Boltzmann equation in r2SCAN, with P's mass set to 74.9 run on zinc-blende thallium phosphide, temperature: 300, mass of: P, mass: 74.9 (remark: without scattering by electrons; metallic, and in good metals electrons carry most of the heat; the lattice part leaves out scattering by electrons, so may be too high) finished: lattice thermal conductivity along b at 300 K by the Boltzmann equation in r2SCAN, with one element's mass changed = 17.70 W/(m K), lattice thermal conductivity along c at 300 K by the Boltzmann equation in r2SCAN, with one element's mass changed = 17.70 W/(m K)
Boltzmann equation in r2SCAN, with Sc's mass set to 164.9 run on NpSc6O12 (space group R-3, no. 148), temperature: 300, grain: 50, mass of: Sc, mass: 164.9 (remark: without scattering by spins) finished: lattice thermal conductivity along b at 300 K by the Boltzmann equation in r2SCAN, with one element's mass changed = 4.70 W/(m K), lattice thermal conductivity along c at 300 K by the Boltzmann equation in r2SCAN, with one element's mass changed = 6.27 W/(m K), mean lattice thermal conductivity in grains of 50 nm at 300 K by the Boltzmann equation in r2SCAN, with one element's mass changed = 2.80 W/(m K)
Boltzmann equation in r2SCAN, with Y's mass set to 175 run on pyrochlore Mn2Y2O7, temperature: 300, mass of: Y, mass: 175.0 (remark: without scattering by spins) finished: lattice thermal conductivity along b at 300 K by the Boltzmann equation in r2SCAN, with one element's mass changed = 5.60 W/(m K), lattice thermal conductivity along c at 300 K by the Boltzmann equation in r2SCAN, with one element's mass changed = 5.60 W/(m K)
Boltzmann equation in r2SCAN, with Ba's mass set to 300 run on Ir2Ba3O9 (space group R-3c, no. 167), temperature: 300, mass of: Ba, mass: 300.0 (remark: without scattering by spins) finished: lattice thermal conductivity along b at 300 K by the Boltzmann equation in r2SCAN, with one element's mass changed = 1.61 W/(m K), lattice thermal conductivity along c at 300 K by the Boltzmann equation in r2SCAN, with one element's mass changed = 1.46 W/(m K)
Boltzmann equation in r2SCAN+rVV10, with Bi's mass set to 121.8 run on In2AlBi3 (space group I-4m2), temperature: 300, mass of: Bi, mass: 121.8 (remark: without scattering by electrons; metallic, and in good metals electrons carry most of the heat; the lattice part leaves out scattering by electrons, so may be too high) finished: lattice thermal conductivity along b at 300 K by the Boltzmann equation in r2SCAN, with one element's mass changed = 4.73 W/(m K), lattice thermal conductivity along c at 300 K by the Boltzmann equation in r2SCAN, with one element's mass changed = 3.03 W/(m K)
Boltzmann equation in r2SCAN, with Yb's mass set to 152 run on cubic ytterbium(II) fluoride, temperature: 300, mass of: Yb, mass: 152.0 (remark: without scattering by electrons) finished: lattice thermal conductivity along b at 300 K by the Boltzmann equation in r2SCAN, with one element's mass changed = 4.56 W/(m K), lattice thermal conductivity along c at 300 K by the Boltzmann equation in r2SCAN, with one element's mass changed = 4.56 W/(m K)
Boltzmann equation in r2SCAN, with B's mass set to 190 run on Os4CeB4 (space group P42/n, no. 86), temperature: 300, mass of: B, mass: 190.0 (remark: without scattering by electrons or spins) finished: lattice thermal conductivity along b at 300 K by the Boltzmann equation in r2SCAN, with one element's mass changed = 4.87 W/(m K), lattice thermal conductivity along c at 300 K by the Boltzmann equation in r2SCAN, with one element's mass changed = 7.19 W/(m K)
Boltzmann equation in r2SCAN+rVV10, with Pt's mass set to 79 run on CdI2-type platinum diselenide, temperature: 300, mass of: Pt, mass: 79.0 (remark: without scattering by electrons) finished: lattice thermal conductivity along b at 300 K by the Boltzmann equation in r2SCAN, with one element's mass changed = 50.93 W/(m K), lattice thermal conductivity along c at 300 K by the Boltzmann equation in r2SCAN, with one element's mass changed = 3.82 W/(m K)
Boltzmann equation in r2SCAN+rVV10, with Ge's mass set to 28.1 run on AlBa2LiGe2 (space group Ibam, no. 72), temperature: 300, mass of: Ge, mass: 28.1 (remark: without scattering by electrons; metallic, and in good metals electrons carry most of the heat; the lattice part leaves out scattering by electrons, so may be too high) finished: lattice thermal conductivity along b at 300 K by the Boltzmann equation in r2SCAN, with one element's mass changed = 2.36 W/(m K), lattice thermal conductivity along c at 300 K by the Boltzmann equation in r2SCAN, with one element's mass changed = 4.39 W/(m K)
Boltzmann equation in r2SCAN+rVV10, with Cu's mass set to 197 run on CuY2Se (space group R-3m, no. 166), temperature: 300, mass of: Cu, mass: 197.0 (remark: without scattering by electrons or spins; metallic, and in good metals electrons carry most of the heat; the lattice part leaves out scattering by electrons, so may be too high) finished: lattice thermal conductivity along b at 300 K by the Boltzmann equation in r2SCAN, with one element's mass changed = 2.81 W/(m K), lattice thermal conductivity along c at 300 K by the Boltzmann equation in r2SCAN, with one element's mass changed = 3.74 W/(m K)
Boltzmann equation in r2SCAN, with Hg's mass set to 112.4 run on Hg2Ge2AsP3 (space group C2), temperature: 300, mass of: Hg, mass: 112.4 (remark: without scattering by electrons) finished: lattice thermal conductivity along b at 300 K by the Boltzmann equation in r2SCAN, with one element's mass changed = 2.90 W/(m K), lattice thermal conductivity along c at 300 K by the Boltzmann equation in r2SCAN, with one element's mass changed = 3.16 W/(m K)
Boltzmann equation in r2SCAN, with Ge's mass set to 28 run on GeMoO4 (space group I41md, no. 109), temperature: 300, mass of: Ge, mass: 28.0 (remark: without scattering by electrons or spins) finished: lattice thermal conductivity along b at 300 K by the Boltzmann equation in r2SCAN, with one element's mass changed = 19.42 W/(m K), lattice thermal conductivity along c at 300 K by the Boltzmann equation in r2SCAN, with one element's mass changed = 24.88 W/(m K)